Simulation summary

When a 2D slab of SSeZr is calculated with RPBE, the CBM depth below vacuum is 5.08 eV.